{"compound": "β-Ga2O3", "space_group": "C2/m", "method": "DFT-r2SCAN", "calculated Kane energy at the minimum direct band gap [eV]": 2.39}
{"compound": "δ-Y2S3", "space_group": "P21/m", "method": "DFT-r2SCAN", "net magnetic moment μ [μB per atom]": 0.0}
{"compound": "Ruddlesden-Popper Sr4Fe3O10", "method": "r²SCAN+U", "remark": "the magnetic order is undecided", "largest site-resolved magnetic moment [Bohr magnetons]": 3.56, "saturation magnetization [T]": 0.68, "absolute value of the spin polarization at E_F [%]": 100, "energy of the lowest non-ferromagnetic order relative to the ferromagnetic state [meV per magnetic atom]": 1}
{"compound": "MgAg6Cd", "space_group": "Pmm2", "method": "DFT-r2SCAN", "incompressibility [GPa]": 92}
{"compound": "MnGe2Se4", "space_group": "R-3m", "method": "r²SCAN+rVV10", "MFP below which phonons contribute 50% of κ_lat at 300 K (r²SCAN, BTE) [nm]": 14.6, "4-phonon to total scattering rate ratio for heat-carrying modes (phonon BTE, r2SCAN, 300 K) [%]": 11.0}
{"compound": "InSb2Te", "space_group": "P4/mmm", "system": "(310) slab", "method": "r²SCAN+rVV10", "specific surface energy [J/m2]": 0.5}
{"compound": "InGeSe3", "space_group": "R-3", "system": "temperature: 600, bands: hse06, carriers: electrons, doping: 19", "method": "phonons at Γ and the response to a field (r²SCAN+rVV10)", "static permittivity entered in the AMSET transport calculation": 13.7, "effective polar phonon frequency in energy units [meV]": 23}
{"compound": "CdGa4As4S", "space_group": "R3m", "method": "AMSET without the carriers' screening of phonons (r²SCAN's bands fitted to HSE06's, with spin-orbit coupling)", "relative contribution of polar optical phonons to hole scattering in the pure crystal at 600 K [%]": 90, "ratio of the maximum p-type power factor along the best axis to the worst-axis power factor at the same carrier concentration (AMSET, 600 K)": 4.8, "AMSET best-axis power factor S²σ at optimal hole doping at 600 K [μW/(cm K²)]": 17.5, "p-type conductivity at p = 10¹⁹ cm⁻³ and 600 K (AMSET) [S/cm]": 67, "hole drift mobility μ computed using AMSET at a carrier density of 10¹⁹ cm⁻³ and 600 K [cm²/(V s)]": 42}
{"compound": "garnet-type La3Sc2Ga3O12", "method": "DFT-HSE06", "formation energy [eV per atom]": -3.1}
{"compound": "Rb3NaTe2", "space_group": "Ibam", "method": "DFT-HSE06", "net magnetic moment μ [μB per atom]": 0.0}
{"compound": "BaInSn", "space_group": "P63/mmc", "method": "the Boltzmann equation for a metal (on r²SCAN's electron-phonon coupling, with PBEsol's spin-orbit correction)", "r2SCAN electron mean free path at 300 K, including any spin-orbit correction [nm]": 10.0, "phonon contribution to the electrical resistivity at 300 K at the r2SCAN level, with any spin-orbit coupling (SOC) correction included [uOhm cm]": 119.44, "electrical resistivity of a square nanowire 8 nm wide at 300 K (r2SCAN, with any SOC correction) [uOhm cm]": 183.6, "r2SCAN Drude scattering time τ of electrons at 300 K, including any SOC correction [fs]": 16.0, "resistivity anisotropy ρ_max/ρ_min": 1.01, "phonon-limited electrical resistivity at 300 K in the lowest-resistivity direction [uOhm cm]": 119.06}
{"compound": "Ni5O6", "space_group": "C2/m", "method": "DFT-r2SCAN", "V/N [Å³ per atom]": 9}
{"compound": "Ag6In", "space_group": "R-3", "method": "DFT-r2SCAN", "V/N [Å³ per atom]": 18}
{"compound": "HfZrO", "space_group": "P21/c", "system": "(111) slab", "method": "DFT-r2SCAN", "specific surface energy [J/m2]": 2.0}
{"compound": "tungsten trioxide (WO3)", "space_group": "P21/c", "method": "DFT-r2SCAN", "calculated E_g^dir [eV]": 2.16, "expt.": "WO3 (monoclinic, P21/c): band gap = 2.8 eV"}
{"compound": "rock salt terbium monotelluride", "method": "DFT-PBEsol", "mass density [g/cc]": 8.44, "decomposition energy ΔE_d (compound minus competing phases) [meV per atom]": 37, "total DOS at the Fermi energy [per eV per atom]": 0.55}